| formula | case | theory | remark | energy of the transition state less that on the clean surface, both relative to the gas [eV] |
|---|---|---|---|---|
| BH3* → BH2* + H* on Ru(0001) precovered with 1.3 hfac nm⁻² | 1.59 nm² cell, hfac: hexafluoroacetylacetonate | rev-vdW-DF2 | this method missed its lab check on clean surfaces' barriers; the clean surface's cell may differ in width | -0.06 |
| elementary step Mo(N(CH3)2)4(ads) → Mo(N(CH3)2)3(ads) + N(CH3)2(ads) on an Mo(110) surface precovered by 11.4 Si per nm² | 1.75 nm² cell | r2SCAN+rVV10//rev-vdW-DF2 | the same calculation in rev-vdW-DF2 missed its lab check on clean surfaces' barriers; the surface itself rearranges; DFT didn't follow the whole path; it binds differently on the clean surface | 2.89 |
| Si2H6* → SiH3SiH2* + H* on Si-terminated Mo3Si(110) with 8.9 Si/nm² preadsorbed | 1.35 nm² cell | RPBE//rev-vdW-DF2 | it binds differently on the clean surface | 1.33 |
| reaction Si2H6* → SiH3SiH2* + H* on Si-terminated IrSi(011) (axes b < a < c) precovered with 4.4 PF3 per nm² | 1.57 nm² cell | RPBE//rev-vdW-DF2 | the saddle has no imaginary mode on a rigid slab; it binds differently on the clean surface; the top lies below the separated reactants or products | 0.30 |
| reaction Rh(MeCp)(chd)* → Rh(MeCp)* + chd* on Rh(111) precovered with 1.3 (MeCp) per nm² | 1.57 nm² cell, chd: 1,3-cyclohexadiene | optB88-vdW//rev-vdW-DF2 | the same calculation in rev-vdW-DF2 missed its lab check on clean surfaces' barriers; the barrier may be too high, as the path starts above the reactants' lowest state; the saddle is mainly another motion than the bond's breaking; the clean surface's value is doubtful | 0.68 |
| surface reaction SiH3N(CH3)2(ad) → N(CH3)2(ad) + SiH3(ad) on Si-terminated CoSi2(111) after deposition of 16.1 Si atoms/nm² | 1.12 nm² cell | rev-vdW-DF2 | this method missed its lab check on clean surfaces' barriers; the clean surface's value is doubtful | -0.08 |
| reaction Ti(CH3)Cl3* + Al* → Ti(CH3)Cl2* + AlCl* on Al-terminated γ-TiAl(110) precovered with 17.5 Al per nm² | 1.37 nm² cell | r2SCAN+rVV10//rev-vdW-DF2 | the same calculation in rev-vdW-DF2 missed its lab check on clean surfaces' barriers; the energy of spin polarization is rev-vdW-DF2's; only an estimate, as no saddle converged; the slab's lower magnetic state isn't used; it binds differently on the clean surface; the top lies below the separated reactants or products | 1.58 |
| the reaction SiHCl3* → SiCl3* + H* on Si-terminated PtSi(011) (axes b < a < c) precovered with 17.7 Pt per nm² | 1.58 nm² cell | RPBE//rev-vdW-DF2 | the clean surface was searched harder than the layer; the saddle is mainly another motion than the bond's breaking; it binds differently on the clean surface | -0.23 |